gas-phase reaction Ir(Me-amd)(CO)2 + SiH2Cl2 → Ir(Me-amd)(SiH2Cl)Cl(CO)2, Me-amd: N,N'-dimethylacetamidinate by ωB97X-D3(BJ) -> Hirshfeld charge on the Ir in the first reactant 0.06 e, Si-Cl distance (reacting bond in the second reactant) 2.04 Å, Si-Cl Mayer bond order (reacting bond in the second reactant) 1.18, Hirshfeld charge on the Si in the second reactant 0.35 e
oxidative addition of H2O to Ir(hfac)(CO) in the gas phase, giving IrH(hfac)(OH)(CO), hfac: hexafluoroacetylacetonate by ωB97X-D3(BJ) -> Hirshfeld charge on the Ir in the first reactant 0.16 e, O-H distance (reacting bond in the second reactant) 0.96 Å, O-H Mayer bond order (reacting bond in the second reactant) 1.00, Hirshfeld charge on the O in the second reactant -0.33 e